DFT results

Compound; System; Method; Remark; E(+2/+1) − EV, with EV of amorphous InGaZnO4 [eV]
oxygen vacancy (V_O) close to the interface between amorphous SiO2 and amorphous InGaZnO4; 5.6 Å into the a-SiO2 from interface 1; DFT (r2SCAN); "one site in one model; one charge is only metastable; a lower state of another sort isn't counted; the same calculation in HSE06 missed its lab check"; 2.42